Simulation summary

rev-vdW-DF2 predicts that Ru(cymene)(chd)(a) → Ru(cyclo[C(CH(CH₂)(CH₃))CHCHC(CH₃)CHCH])(chd)(a) + H(a) on the Ru(101̄5) facet precovered by CO at 5.9 per nm² (1.69 nm² cell, chd: 1,3-cyclohexadiene, cymene: p-cymene) (remark: this method missed its lab check on clean surfaces' barriers; any barrier to entering the layer is left out) has an energy of the transition state relative to the gas-phase reactant of -3.51 eV.